When one impact of a neutral 5 eV F atom on Si(100)-(2×1), with one F on each dimer atom (incident along the normal, on a line that passes 1.31 Å from Si 2.5 Å below the top and 0.63 Å from Si 3.9 Å below the top, slab at 0 K, depths below the host's highest atom, negative above it) is calculated with r2SCAN molecular dynamics (remark: one trajectory, not a mean), the substrate kinetic energy E<sub>k</sub> at 1.2 fs is 0.00 eV, the substrate kinetic energy E<sub>k</sub> at 9.9 fs is 0.01 eV, the substrate kinetic energy E<sub>k</sub> at 18.5 fs is 0.01 eV, the substrate kinetic energy E<sub>k</sub> at 27 fs is 0.05 eV, the substrate kinetic energy E<sub>k</sub> at 35.4 fs is 0.14 eV and the substrate kinetic energy E<sub>k</sub> at 43.3 fs is 0.28 eV.